{"compound": "α-cristobalite SiO2(101) with 4.9 single silanols per nm²", "system": "surface O atom (bonded to H and Si, and to Zr of the adsorbate; level with the adsorbate-free surface's top heavy atom) beside the adsorbed product of the step O-ZrCl3* + H2O → O-ZrCl2(OH)* + HCl (earlier: ZrCl4 binds at O-H and loses Cl as HCl), coverage 0.61 per nm²", "method": "r2SCAN ΔSCF on r2SCAN+rVV10 geometries", "remark": "its lab check passed, but had no case like this; the product may have lower forms", "O 1s core-level binding energy (CLBE, from the surface's pre-adsorption vacuum level, aligned to one measured peak) [eV]": 539.17, "O 1s chemical shift referenced to the substrate's own O 1s line [eV]": 1.20, "initial-state contribution to the substrate-referenced oxygen 1s binding-energy shift [eV]": 0.91, "relaxation contribution to the O 1s chemical shift with respect to the substrate peak [eV]": 0.29}